First-principles data

compound & space group & case & theory & remark & defect formation enthalpy ΔH_f [eV] \\
\hline
Ge₂BiSb₃Te₈ & Cm, No. 8 & neutral Te vacancy (VTe) (site 7 of 8), 42-atom cell, from the pure elements & DFT (r2SCAN) & doubtful: it includes the strain energy of another functional's geometry & 1.38 \\
Zr₃C₂ & R-3m, No. 166 & neutral C vacancy (VC), 35-atom cell, C-rich & hybrid DFT (HSE06) & doubtful: it includes the strain energy of another functional's geometry & 2.66 \\